Computed values

## Ti4AsN2 (Cmcm, orthorhombic)
r²SCAN results
interband ε2 (3 eV): 11
interband ε2 (5 eV): 9.3

## Ni3Pt4 (R3)
r²SCAN results
plasma frequency: 4.34 eV
rms Fermi velocity: 3.15 ×10⁵ m/s
resistivity times mean free path: 10.6 ×10⁻¹⁶ Ω m²
lowest plasma frequency: 4.19 eV
highest plasma frequency: 4.64 eV
resistivity times mean free path along best axis: 9.81 ×10⁻¹⁶ Ω m²

## BaSrPd (Imma, orthorhombic)
r²SCAN results
states at the Fermi level per eV per atom of its element (Ba 5d): 0.61
states at the Fermi level per eV per atom of its element (Sr 4d): 0.48
states at the Fermi level per eV per atom of its element (Pd 4d): 0.034

## Ni6GeSi (P4/mmm, tetragonal)
r²SCAN results
states at the Fermi level: 0.53 per eV per atom